{"formula": "V7Sc3C8", "sg": "I4/m", "case": "(110) facet", "xc": "DFT (PBEsol)", "surface energy γ [J m⁻²]": 2.3}
{"formula": "Ga2Co3FeTi2", "sg": "Pn-3m", "case": "(110) facet", "xc": "r2SCAN meta-GGA", "surface energy γ [J m⁻²]": 2.4}
{"formula": "Ac3TlO", "sg": "Pm-3m", "case": "(111) surface", "xc": "r²SCAN+rVV10", "surface energy γ [J m⁻²]": 0.9}
{"formula": "Li3Ti3V5Co8Si8", "sg": "Pmm2", "case": "(101) surface, no spin", "xc": "r2SCAN meta-GGA", "surface energy γ [J m⁻²]": 2.2}
{"formula": "ordered OsSiTe0.5Se0.5", "sg": "P21", "case": "(102) facet", "xc": "DFT (PBEsol)", "surface energy γ [J m⁻²]": 1.4}
{"formula": "ordered Cd0.25Zn0.75O", "sg": "P21", "case": "(101) facet", "xc": "r2SCAN meta-GGA", "surface energy γ [J m⁻²]": 1.1}
{"formula": "La4Na4Cs8H8OF14", "sg": "Pmm2", "case": "(100) facet", "xc": "r2SCAN meta-GGA", "surface energy γ [J m⁻²]": 0.3}
{"formula": "NbTaO5", "sg": "Pmc21", "case": "(011) facet", "xc": "r²SCAN+rVV10", "surface energy γ [J m⁻²]": 1.0}
{"formula": "Mn16Ca7SiAs16", "sg": "Cm", "case": "(11-1) facet", "xc": "r2SCAN meta-GGA", "surface energy γ [J m⁻²]": 0.6}
{"formula": "Cu2Ni3Y", "sg": "P6/mmm", "case": "(30-31) facet, no spin", "xc": "r2SCAN meta-GGA", "surface energy γ [J m⁻²]": 1.9}
{"formula": "BeFe", "sg": "P4/mmm", "case": "(001) facet", "xc": "r2SCAN meta-GGA", "surface energy γ [J m⁻²]": 2.5}
{"formula": "Mg2CdBeS4", "sg": "Pmn21", "case": "(100) surface", "xc": "r²SCAN+rVV10", "surface energy γ [J m⁻²]": 0.7}
{"formula": "Mg5InBi4", "sg": "P-3m1", "case": "(0001) surface", "xc": "r²SCAN+rVV10", "surface energy γ [J m⁻²]": 0.4}
{"formula": "Cd15PbGe8Si8P32", "sg": "P-4", "case": "(110) surface", "xc": "r2SCAN meta-GGA", "surface energy γ [J m⁻²]": 0.7}
{"formula": "Na2Li2Sr2CaSi2N6", "sg": "Cm", "case": "(111) surface", "xc": "r2SCAN meta-GGA", "remark": "may be polar", "surface energy γ [J m⁻²]": 0.8}
{"formula": "Li4Ta3Mo4Re3N16", "sg": "Amm2", "case": "(100) surface", "xc": "r2SCAN meta-GGA", "remark": "may be polar", "surface energy γ [J m⁻²]": 2.3}
{"formula": "HfCa2SiO6", "sg": "P21/c", "case": "(112) facet", "xc": "r2SCAN meta-GGA", "surface energy γ [J m⁻²]": 1.4}
{"formula": "Cs2PtC4N4", "sg": "I4/mcm", "case": "(101) facet", "xc": "r2SCAN meta-GGA", "surface energy γ [J m⁻²]": 0.1}
{"formula": "RuTeSe", "sg": "P213", "case": "(201) facet", "xc": "r²SCAN+rVV10", "surface energy γ [J m⁻²]": 1.5}
{"formula": "Pb2RuHf2", "sg": "I4/mmm", "case": "(001) facet", "xc": "r2SCAN meta-GGA", "surface energy γ [J m⁻²]": 0.2}
{"formula": "lithium metaarsenate (LiAsO3)", "sg": "C2/m", "case": "(100) facet", "xc": "DFT (PBEsol)", "surface energy γ [J m⁻²]": 0.0}
{"formula": "InSr2SbO6", "sg": "P21/c", "case": "(001) facet", "xc": "r2SCAN meta-GGA", "surface energy γ [J m⁻²]": 1.3}
{"formula": "Cs2GeCl4", "sg": "Fmm2", "case": "(010) facet", "xc": "r²SCAN+rVV10", "surface energy γ [J m⁻²]": 0.1}
{"formula": "MgIn2Se4", "sg": "I-4", "case": "(103) surface", "xc": "r²SCAN+rVV10", "surface energy γ [J m⁻²]": 0.7}